DFT results

| Formula | System | Theory | Niobium–fluorine distance for the bond that the reaction cleaves [Å] | Mayer bond order of the Nb–F bond broken in the reaction | Hydrogen–oxygen distance for the bond that the reaction cleaves [Å] | Mayer bond order of the H–O bond broken in the reaction | Separation of the niobium and oxygen atoms between which the reaction forms a bond [Å] | Nb-O Mayer bond order (bond formed by the reaction) |
|---|---|---|---|---|---|---|---|---|
| reactant complex (RC) of the protolysis Nb(CH3O)3F2(g) + CH3OH(g) → Nb(CH3O)4F(g) + HF(g) | singlet | ωB97X-D3(BJ) | 1.94 | 0.76 | 0.97 | 0.92 | 2.34 | 0.30 |